Q: What does r2SCAN give for potassium lithium strontium hydride (KLi2SrH6) (Fm-3m)?
A: The formation enthalpy is -0.3 eV per atom.